DFT results

rev-vdW-DF2 predicts that Al(iPr-amd)I adsorbed on Al/Ni-terminated NiAl(110) (iPr-amd: N,N'-diisopropylacetamidinate) (remark: a bond is so stretched that an adsorbate may be little more than its pieces; some starts fell apart, so it may be short-lived) has a d(Al_ads–Ni_surf), shortest of 2.30 Å, a minimum Al(ads)-Al(surf) bond distance of 2.91 Å, a d(I_ads–Ni_surf), shortest of 2.70 Å, a d(I_ads–Al_surf), shortest of 2.97 Å, an adsorbate Al–C bond length of 2.35 Å and a longest intra-adsorbate C-C bond length of 1.53 Å.